Simulation summary

Q: What does r2SCAN-D4/SMD//B3LYP-D4 give for the oxidation of the silicon model compound Si(SiH<sub>3</sub>)<sub>3</sub>–H at the Si–H bond with HO<sub>2</sub>⁻ in water (1 M etchant, +4 explicit H2O, multi-step oxidation) (remark: this method missed its lab check)?
A: The relative Gibbs energy of the pre-reactive complex (25 °C, separated reactants as zero) is 29.9 kJ mol⁻¹, the ΔG<sub>TS1</sub> relative to the sum of the isolated reactants (Si–O bond making, T = 25 °C) is 38.6 kJ mol⁻¹, the G(adduct intermediate) − G(separated reactants) at 25 °C is 26.3 kJ mol⁻¹, the ΔG(TS2) vs. separated reactants (H–O forming, Si–H and O–O breaking, 25 °C) is 51.6 kJ mol⁻¹ and the Gibbs free energy of the product complex relative to the separated reactants at 25 °C is -401.4 kJ mol⁻¹.

Task: estimate the B3LYP-D4/C-PCM result for Si–Ge bond cleavage in Si(GeH<sub>3</sub>)(OH)<sub>2</sub>-GeH<sub>3</sub> (a cluster model of SiGe) by OH⁻ in aqueous solution (+1 explicit H2O, [etchant] = 1 M, associative route) (remark: this method missed its lab check; with so few waters the barrier may be far off; ωB97M-V's barriers for Ge and SiGe are far above those from measured etch rates).
Answer: Gibbs free energy increase at 25 °C between the two points that define the ωB97M-V barrier 61.1 kJ mol⁻¹

Task: estimate the harmonic transition-state theory on rev-vdW-DF2 result for the reaction Si2H6* + I* → SiH3SiH2* + HI* on Si-terminated NbSi2(10-12) precovered with 5.2 I per nm² (1.53 nm² cell) (remark: this method missed its lab check on clean surfaces' barriers; the layer rearranges into a higher form than its reference, and a lower one may exist; the barrier may be too high, as the path starts above the reactants' lowest state).
Answer: log10 of the reverse reaction rate per site in s⁻¹ at unit coverages and 300 °C -10.5

Task: estimate the PBE0-D3(BJ) on r2SCAN+rVV10 geometries result for one Kr atom in fluorosilicate glass (SiOF) with 7% F (modelled as Si36F8O68) (at one cell's bottleneck, in a ring of 10 Si and 10 O atoms, centred 1.65 Å from the nearest atom of the undisturbed glass, closest contact Kr to F 2.71 Å) (remark: not checked against measurements; the glass is a bond-switching model).
Answer: percolation barrier for permeation through the glass, measured from the free gas 1.41 eV and migration barrier from the lowest-energy site to the highest saddle point on the most favorable path through the glass 1.67 eV

Q: What does r2SCAN give for an In atom (with a share of the trapped electrons; neighbours O at 2.17, 2.17, 2.25 and 2.33 Å; nearest metal In at 2.91 Å; 2.66 Å from the defect) at an O vacancy holding one H (charge -1; as H on metal; the missing O was bonded to 3 In and 1 Ga; nearest metals In at 1.9 Å, In at 2.0 Å, Ga at 2.1 Å, In at 2.7 Å and Ga at 3.7 Å) in amorphous indium-gallium oxide (3:1 In:Ga) (remark: not checked against measurements; a learned potential made the glass; it may ionize in a larger cell; metals trap two of the electrons, and in HSE06 such forms are almost never as stable as charge +1; without the cell's charged background, about 0.2 eV higher per unit of positive charge; with the core hole its sign may differ)?
A: The In 1s BE shift (initial state only) vs. mean In BE of the defect-free film is 0.30 eV and the initial-state ΔBE(In 1s) vs. the same atom without the defect is 0.06 eV.

Q: What does transition-state theory on HSE06-D3(BJ)//r2SCAN+rVV10 with a ωB97M-V cluster correction give for the etch step (*O)3Si(OH) + HCl(g) → (*O)3SiCl + H2O(g) (HCl replacing OH) on non-crystalline SiO<sub>2</sub> with free OH at an areal density of 1.4 nm⁻² (Si site with initial Si-O bond lengths of 1.62, 1.64, 1.64 and 1.66 Å, cleavage of the 1.62 Å bond, 1.45 nm² surface cell) (remark: r2SCAN+rVV10 missed its lab check on barriers; one patch of a glass that a learned potential made; one site of one small amorphous model; other bonds change too; the surface is metastable, as it has a lower form)?
A: The log₁₀[r(1 Torr, 25 °C)/s⁻¹] for reaction from the gas phase (r per free site) is -14.0, the log₁₀[r(1 Torr, 250 °C)/s⁻¹] for reaction from the gas phase (r per free site) is -7.2, the log10 k (k in s⁻¹, reaction from the adsorbed state, 25 °C) is -10.3 and the log10 k (k in s⁻¹, reaction from the adsorbed state, 250 °C) is -0.8.

Task: estimate the r2SCAN result for a bromine-for-oxygen substitution in zeta-Nb<sub>2</sub>O<sub>5</sub> (4e position, CN = 2 (Nb), average neighbour distance 1.93 Å).
Answer: no. of unpaired e⁻ (charge +7) 0.0, no. of unpaired e⁻ (charge +1) 0.0 and no. of unpaired e⁻ (charge 0) 1

Q: What does r2SCAN+rVV10//rev-vdW-DF2 give for the reaction TiCl<sub>4</sub>(g) + 2 Si<sub>3</sub>H<sub>8</sub>(g) → TiSi<sub>2</sub>(s) + 2 SiCl<sub>2</sub>(g) + 4 H<sub>2</sub>(g) + 2 SiH<sub>4</sub>(g), per TiCl<sub>4</sub> consumed (remark: this method missed its lab check, putting depositions too far uphill)?
A: The reaction energy (electronic) is 2.81 eV, the Gibbs free energy of reaction at 200 °C and 1 bar partial pressure of each gas is -0.06 eV, the Gibbs free energy of reaction at 300 °C and 1 bar partial pressure of each gas is -0.60 eV and the Gibbs free energy of reaction at 400 °C and 1 bar partial pressure of each gas is -1.13 eV.